Formula; Symmetry; System; Method; E_f [eV]
RhNiAuIn; F-43m, no. 216; neutral Au_Ni, 32-atom supercell, referenced to the pure elements; PBEsol; 0.17